DFT results

HfSeTe (#156), 2D form, 1-layer slab by LDA (VWN) → mean density of states in a window of roughly ±0.2 eV centred on EF 0.238 states/eV per atom
Pd2Ni3 (Immm) by PBEsol → mean density of states in a window of roughly ±0.2 eV centred on EF 1.687 states/eV per atom, near-EF spin polarization -80.80 %, maximum local spin moment 0.785 μ_B
TaW (#65) by PBEsol → mean density of states in a window of roughly ±0.2 eV centred on EF 0.750 states/eV per atom, Fermi-surface average of vF 6.396 10⁵ m/s
TiTaGe₂Si₂ (#22) by LDA → mean density of states in a window of roughly ±0.2 eV centred on EF 0.299 states/eV per atom
Ti4AgCu (P4/mmm), (110) surface, 8.2 Å film by optB88-vdW → mean density of states in a window of roughly ±0.2 eV centred on EF 1.444 states/eV per atom
Heusler Ru2TiSn (Fm-3m), (110) surface, 8.8 Å film by r2SCAN+rVV10 (remark: doubtful) → mean density of states in a window of roughly ±0.2 eV centred on EF 0.507 states/eV per atom
PdIn₂ (#139), (010) slab, 5.5 Å slab by r2SCAN (remark: doubtful) → mean density of states in a window of roughly ±0.2 eV centred on EF 0.395 states/eV per atom
FeNiB₂ (#38) by PBE → mean density of states in a window of roughly ±0.2 eV centred on EF 0.449 states/eV per atom, Fermi-surface average of vF 2.866 10⁵ m/s, near-EF spin polarization 6.74 %, maximum local spin moment 0.788 μ_B
PtCu5 (C2/m), (100) surface, 20.9 Å film by r2SCAN → mean density of states in a window of roughly ±0.2 eV centred on EF 0.321 states/eV per atom
cobalt metal (Co), (0001) thin film, ~8 Å thick, outermost Co replaced by Pd by PBE → mean density of states in a window of roughly ±0.2 eV centred on EF 1.001 states/eV per atom, near-EF spin polarization -58.76 %, maximum local spin moment 1.759 μ_B
WCoCuAl (#99) by PBEsol → mean density of states in a window of roughly ±0.2 eV centred on EF 0.548 states/eV per atom, Fermi-surface average of vF 3.679 10⁵ m/s
CoAgAl₂, (110) thin film, ~8 Å thick, indexed on the ordered crystal's axes, outermost Al replaced by Sn by PBEsol (remark: doubtful) → mean density of states in a window of roughly ±0.2 eV centred on EF 0.478 states/eV per atom
PbGeCTe (#156), 2D form, 2-layer-thick film by LDA → mean density of states in a window of roughly ±0.2 eV centred on EF 0.225 states/eV per atom
WRuO4 (Cmmm), (100) surface, 6.8 Å film by PBE → mean density of states in a window of roughly ±0.2 eV centred on EF 0.628 states/eV per atom
TiNbSi₄ (#22), (110) slab, 6.2 Å slab by r2SCAN+SOC → mean density of states in a window of roughly ±0.2 eV centred on EF 0.568 states/eV per atom
EuGaAl₂As (#156), (112̄0) slab, 6.3 Å slab by PBEsol (remark: doubtful) → mean density of states in a window of roughly ±0.2 eV centred on EF 0.800 states/eV per atom, near-EF spin polarization 56.71 %
LiIrGa₂ (#225), (110) slab, 6.4 Å slab by PBEsol → mean density of states in a window of roughly ±0.2 eV centred on EF 0.366 states/eV per atom
CuO, (101) film, about 8 Å thick by LDA → mean density of states in a window of roughly ±0.2 eV centred on EF 0.655 states/eV per atom
titanium(II) hydride (TiH₂), (111) thin film, ~8 Å thick, outermost H replaced by Cl by optB86b-vdW → mean density of states in a window of roughly ±0.2 eV centred on EF 0.425 states/eV per atom
rhodium(IV) oxide (RhO₂) (#136), (001) slab, 7.7 Å slab by PBE → mean density of states in a window of roughly ±0.2 eV centred on EF 0.895 states/eV per atom
palladium (Pd) (#225), (111) slab, 13.4 Å slab by revPBE → mean density of states in a window of roughly ±0.2 eV centred on EF 2.225 states/eV per atom
WMo₂CrN₄ (#164) by LDA → mean density of states in a window of roughly ±0.2 eV centred on EF 0.470 states/eV per atom, GH 241.5 GPa, Hill-averaged Young's modulus 604.7 GPa, elastic constant C11 688.3 GPa, elastic constant C12 239.5 GPa, elastic constant C13 242.1 GPa
Si3C2Sn (P3m1), (11-20) surface, 5.3 Å film by r2SCAN → mean density of states in a window of roughly ±0.2 eV centred on EF 0.354 states/eV per atom
Mo2CoNi (Pmmm), (110) surface, 8.6 Å film by PBE → mean density of states in a window of roughly ±0.2 eV centred on EF 1.026 states/eV per atom